PuAcK2S4 (space group P2/m)
functional: r²SCAN+rVV10
density of states effective mass for electrons: 6.2 m0
300 K effective density of conduction-band states N_C: 3.9e+20 cm⁻³
energy difference from the first conduction band to the next with the same spin: 0.16 eV
energy offset to the CBM of the other spin channel: 0.92 eV
effective mass of a hole (m*_h): 5.0 m0
density-of-states mass m_d* for holes: 3.2 m0